Simulation summary

crystal & space group & case & theory & remark & result \\
\hline
tetragonal SnZnTe$_2$ & I4/mcm & - & DFT-PBEsol & - & near-Fermi-level density of states (DOS, window half-width ≈ 0.4 eV) 0.466 states/eV per atom \\
Ag9In2Sn & P-3m1 & - & RPBE & - & near-Fermi-level density of states (DOS, window half-width ≈ 0.4 eV) 0.298 states/eV per atom \\
Be2NiZnAl2 & Pm & at 8 GPa & DFT-PBE & - & near-Fermi-level density of states (DOS, window half-width ≈ 0.4 eV) 0.310 states/eV per atom \\
orthorhombic W$_2$CoPtP$_2$ & Pmn2$_1$ & - & DFT-PBE & - & near-Fermi-level density of states (DOS, window half-width ≈ 0.4 eV) 0.606 states/eV per atom \\
tetragonal Hf$_5$WN$_6$ & P4/mmm & - & WC & - & near-Fermi-level density of states (DOS, window half-width ≈ 0.4 eV) 0.371 states/eV per atom \\
Y-123 (YBa$_2$Cu$_3$O$_7$) & - & (001) biaxial strain, ε = -0.5% & DFT-PBEsol & - & near-Fermi-level density of states (DOS, window half-width ≈ 0.4 eV) 0.304 states/eV per atom; strain energy per atom 0.660 meV per atom; mean in-plane stress σ$_∥$ (positive = tensile) -1.602 GPa \\
monoclinic Ti$_4$GeSi$_7$ & C2 & +3% [001] uniaxial strain, lateral dimensions fixed & DFT-PBEsol & doubtful: the average over energy may be far from the value at the Fermi level itself, and can even change the other way & near-Fermi-level density of states (DOS, window half-width ≈ 0.4 eV) 0.363 states/eV per atom \\
hexagonal Mn$_5$Si$_3$ & P6$_3$/mcm & (0001) biaxial strain, ε = -3% & DFT-PBE & - & near-Fermi-level density of states (DOS, window half-width ≈ 0.4 eV) 1.222 states/eV per atom; strain energy per atom 33.23 meV per atom; mean in-plane stress σ$_∥$ (positive = tensile) -15.75 GPa \\
monoclinic Au$_2$CuSn$_3$ & C2/m & -1% [010] uniaxial strain & DFT-PBEsol & - & near-Fermi-level density of states (DOS, window half-width ≈ 0.4 eV) 0.357 states/eV per atom; uniaxial stress (+ tensile, − compressive) -0.326 GPa \\
monoclinic InGaBSb$_3$ & Cm & +2% [010] uniaxial strain & PBE+D3(BJ) & - & near-Fermi-level density of states (DOS, window half-width ≈ 0.4 eV) 0.109 states/eV per atom \\
cubic CaCu$_3$Os$_4$O$_{12}$ & Im$\bar{3}$ & - & DFT-PBE & - & near-Fermi-level density of states (DOS, window half-width ≈ 0.4 eV) 0.752 states/eV per atom; spin polarisation near the Fermi level 3.80 %; maximum site-projected spin moment 0.547 μB \\
monoclinic SbP$_5$As$_6$ & Cm & - & DFT-PBE & - & near-Fermi-level density of states (DOS, window half-width ≈ 0.4 eV) 0.154 states/eV per atom \\
rhombohedral Ba$_3$Cr$_2$O$_8$ & R$\bar{3}$m & - & DFT (LDA) & doubtful & near-Fermi-level density of states (DOS, window half-width ≈ 0.4 eV) 0.413 states/eV per atom; spin polarisation near the Fermi level 92.71 % \\
monoclinic Ge$_9$Sn$_2$Si & Cm & +0.75% [001] uniaxial strain & PBE+D3(BJ) & - & near-Fermi-level density of states (DOS, window half-width ≈ 0.4 eV) 0.046 states/eV per atom \\
monoclinic In$_3$V$_3$As$_8$ & Pm & - & DFT (LDA) & - & near-Fermi-level density of states (DOS, window half-width ≈ 0.4 eV) 0.611 states/eV per atom; maximum site-projected spin moment 0.013 μB \\
trigonal ScTiN$_2$ & P$\bar{3}$m1 & - & DFT (r2SCAN) & - & near-Fermi-level density of states (DOS, window half-width ≈ 0.4 eV) 0.252 states/eV per atom \\
orthorhombic Fe$_2$GaO$_4$ & Imma & (100) biaxial strain, ε = +1% & DFT-PBEsol & doubtful & near-Fermi-level density of states (DOS, window half-width ≈ 0.4 eV) 0.508 states/eV per atom; spin polarisation near the Fermi level 8.07 % \\
TaVN2 & P-6 & +1.8% shear strain between [1-100] and [11-20] & DFT-PBEsol & - & near-Fermi-level density of states (DOS, window half-width ≈ 0.4 eV) 0.232 states/eV per atom; strain energy per atom 1.588 meV per atom; τ$_{shear}$ 2.729 GPa \\
tetragonal ScMn$_4$Al$_8$ & I4/mmm & - & DFT-PBE & - & near-Fermi-level density of states (DOS, window half-width ≈ 0.4 eV) 0.664 states/eV per atom \\
hexagonal Mo₃ReS₈ & P-6m2 & at 6 GPa & GFN1-xTB (tight binding) & doubtful: it relaxed to a cell whose proportions differ from the given one's by over 8% & near-Fermi-level density of states (DOS, window half-width ≈ 0.4 eV) 0.224 states/eV per atom \\
monoclinic ZrTaNbN$_3$ & C2/c & - & DFT (LDA) & - & near-Fermi-level density of states (DOS, window half-width ≈ 0.4 eV) 0.332 states/eV per atom \\
monoclinic Sn$_6$As$_3$I$_2$Cl & C2/m & - & DFT-PBE & - & near-Fermi-level density of states (DOS, window half-width ≈ 0.4 eV) 0.145 states/eV per atom \\
Sn3Sb2Te6 & C2/m & +1.5% biaxial strain in the (010) plane & DFT-PBEsol & - & near-Fermi-level density of states (DOS, window half-width ≈ 0.4 eV) 0.349 states/eV per atom; strain energy per atom 4.488 meV per atom; mean in-plane stress σ$_∥$ (positive = tensile) 1.499 GPa \\
Cu2PBr & P-6m2 & at 6 GPa & r2SCAN+rVV10 & - & near-Fermi-level density of states (DOS, window half-width ≈ 0.4 eV) 0.303 states/eV per atom \\
HfZr3Ti2N6 & Amm2 & +3% biaxial strain in the (001) plane & TPSS & - & near-Fermi-level density of states (DOS, window half-width ≈ 0.4 eV) 0.396 states/eV per atom \\
rhombohedral AuCuSn$_2$ & R3 & +2% biaxial (0001) strain at constant perpendicular cell length & RPBE & - & near-Fermi-level density of states (DOS, window half-width ≈ 0.4 eV) 0.412 states/eV per atom; strain energy per atom 7.846 meV per atom; mean in-plane stress σ$_∥$ (positive = tensile) 2.451 GPa \\
orthorhombic HfWTi$_2$O$_8$ & Cmmm & - & DFT (r2SCAN) & - & near-Fermi-level density of states (DOS, window half-width ≈ 0.4 eV) 0.314 states/eV per atom; spin polarisation near the Fermi level 71.91 %; maximum site-projected spin moment 0.591 μB \\
delta-MoN & P63mc & -1% biaxial strain in the (0001) plane & DFT (LDA) & - & near-Fermi-level density of states (DOS, window half-width ≈ 0.4 eV) 0.418 states/eV per atom \\
trigonal Bi$_7$AsSe$_4$ & P3m1 & sheared by +1.5% between the [1$\bar{1}$00] and [0001] axes & PBE+D4 & - & near-Fermi-level density of states (DOS, window half-width ≈ 0.4 eV) 0.377 states/eV per atom \\
hexagonal NaSb$_3$O$_9$ & P6/mmm & +2% biaxial (0001) strain at constant perpendicular cell length & DFT-PBE & doubtful & near-Fermi-level density of states (DOS, window half-width ≈ 0.4 eV) 0.537 states/eV per atom; strain energy per atom 11.89 meV per atom \\
orthorhombic HfZrSi$_4$ & Pmma & (010) biaxial strain, ε = +1% & DFT-PBE & - & near-Fermi-level density of states (DOS, window half-width ≈ 0.4 eV) 0.255 states/eV per atom; strain energy per atom 2.464 meV per atom; mean in-plane stress σ$_∥$ (positive = tensile) 2.383 GPa \\
trigonal Li$_6$CdIn$_5$ & P3m1 & - & DFT-PBEsol & doubtful & near-Fermi-level density of states (DOS, window half-width ≈ 0.4 eV) 0.147 states/eV per atom \\